Simulation summary

Crystal, Symmetry, System, Method, Remark, Result
single P atom adsorbed on Rh(111), -, -, r2SCAN+rVV10, not checked against measurements; the slab's magnetism may be an artefact, atomic adsorption energy with respect to the isolated atom (negative means binding) -5.747 eV
atomic O on Ru (0001) pre-dosed with MeCp at 1.9 nm⁻², -, 1.59 nm² cell, optB88-vdW//rev-vdW-DF2, the same calculation in rev-vdW-DF2 missed its lab check on clean surfaces; the clean surface's cell may differ in width, adsorption energy difference from the bare surface (positive if weaker) 0.02 eV
fluorinated (-111) surface of monoclinic HfO2 with 18.3 F atoms per nm², -, "surface F atom (bonded to 3 Hf; 3.6 Å below the adsorbate-free surface's top heavy atom; one of 2 alike) beside intact adsorbed HfI4, coverage 0.76 per nm²", PBEsol ΔSCF on r2SCAN+rVV10 geometries, "its lab check passed, but had no case like this; the surface is metastable, as it has a lower form; at best metastable, as a reacted form is lower; a bond of the surface opens", binding energy Eb of the fluorine 1s level with respect to the vacuum level of the surface without adsorbates (calibrated to one measured line) 692.40 eV
α-cristobalite SiO2(101) surface with a single-silanol density of 4.9 nm⁻², -, "reaction O-Co(EtCp)* + H2O → O-Co(OH)* + EtCpH (co-reactant's ligand exchange; following O-H* + Co(EtCp)2 → O-Co(EtCp)* + EtCpH; the grafted Co is bonded to one O and one OH of the surface), 1.63 nm² cell", transition-state theory on HSE06-D3(BJ)//r2SCAN+rVV10, r2SCAN+rVV10 missed its lab check on barriers; a spin crossing wasn't calculated; its electronic state is in doubt; the products lie above the transition state, "lg(k/s⁻¹), adsorbed state → TS, at 100 °C 6.5; lg(k/s⁻¹), adsorbed state → TS, at 200 °C 8.0; lg(k/s⁻¹), adsorbed state → TS, at 300 °C 9.0; lg(k/s⁻¹), adsorbed state → TS, at 400 °C 9.7"
α-Al2O3, No. 167, "La_Al–Y_Al, charge -1, spin 1/2, about C1 symmetry, nucleus: Al with 6 O at 1.78 to 2.06 Å, 4.89 Å from the atom with the most spin", HSE, the isotropic part lacks core polarization, smallest-magnitude principal component of A(²⁷Al) 44.8 MHz; ²⁷Al principal hyperfine constant Aii (middle in magnitude) 44.9 MHz; largest-magnitude principal component of A(²⁷Al) 49.9 MHz
reaction CH3OH* → CH3* + OH* on Ir(211) precovered with 1.6 hfac per nm², -, "1.82 nm² cell, hfac: hexafluoroacetylacetonate", rev-vdW-DF2, this method missed its lab check on clean surfaces' barriers; the clean surface's cell may differ in width, "transition-state energy relative to that on the clean surface, both referenced to the gas phase -0.45 eV"
(2×1)-reconstructed Si0.5Ge0.5(100) surface with each dimer atom terminated by one hydrogen atom, -, "etch step (*GeH)(*Si)2Si(OH) + H2O(g) + H2O(g) → (*Si)2Si(OH)2 + *GeH2 + H2O(g) (H2O breaking the Si-Ge dimer bond, with a second H2O as the proton's relay), at the Si that starts bonded to O at 1.66, Si at 2.35, Si at 2.36 and Ge at 2.47 Å, whose 2.47 Å bond breaks, 1.22 nm² cell", HSE06-D3(BJ)//r2SCAN+rVV10, r2SCAN+rVV10 missed its lab check on barriers; one random arrangement of the alloy; the saddle may be that of another motion, barrier height ΔE‡ above the adsorbed pre-reaction complex 1.01 eV; transition-state energy minus the sum of the isolated reactant energies 0.18 eV; activation energy of the reverse reaction starting from the adsorbed products 1.36 eV
amorphous In-Zn oxide (In:Zn = 1:5), -, metal atom (of those within 4 Å) whose 1s level changes most at interstitial H (charge +1), LAK ΔSCF on r2SCAN geometries, not checked against measurements; a learned potential made the glass; some sites include a lasting rearrangement of the glass, 1σ spread of the Zn 2p core-level binding-energy shift over 25 sites where that atom is Zn 0.31 eV